Task: estimate the LDA result for B2 KI.
Answer: mean electron effective mass 0.27 electron masses
When KI (Fm-3m) is measured, the electron mass is 0.536 m_e (polaron mass, cyclotron resonance).

Q: What does r2SCAN give for cubic RhAl3 (Pm-3m)?
A: The density of states within about 0.2 eV of the Fermi level is 0.280 states/eV per atom.